Calculated properties

When Li2PbTcCl8 (space group P-1) is calculated with r²SCAN+rVV10, the size of the spin moment per technetium atom with spin-orbit interaction included is 1.99 μ_B.

When BiCu2RuO6 (space group C2/c) is calculated with r²SCAN+U, the size of the spin moment per copper atom with spin-orbit interaction included is 0.59 μ_B, the size of the spin moment per ruthenium atom with spin-orbit interaction included is 1.40 μ_B and the net spin magnetic moment including spin–orbit interaction is 0.99 μB per formula unit.

When Y5Mn2Te2 (space group Cmcm) is calculated with r²SCAN+rVV10, the size of the spin moment per manganese atom with spin-orbit interaction included is 3.51 μ_B.

We ran DFT (r2SCAN) on AmHf(BO3)2 (space group R-3c) and found that its size of the spin moment per americium atom with spin-orbit interaction included is 6.16 μ_B and its net spin magnetic moment including spin–orbit interaction is 6.87 μB per formula unit.

We ran r²SCAN+rVV10 on Cu2UBr6 (space group C2/c) and found that its size of the spin moment per uranium atom with spin-orbit interaction included is 1.87 μ_B.

When K3Pu2VS6 (space group C2/m) is calculated with DFT (r2SCAN), the size of the spin moment per plutonium atom with spin-orbit interaction included is 4.34 μ_B, the size of the spin moment per vanadium atom with spin-orbit interaction included is 2.30 μ_B and the net spin magnetic moment including spin–orbit interaction is 11.70 μB per formula unit.

We ran r²SCAN+U on GaUBr5 (space group C2/c) and found that its size of the spin moment per uranium atom with spin-orbit interaction included is 1.82 μ_B and its net spin magnetic moment including spin–orbit interaction is 1.88 μB per formula unit.

We ran r²SCAN+U on Cu2PtO5 (space group C2/c) and found that its size of the spin moment per platinum atom with spin-orbit interaction included is 0.24 μ_B.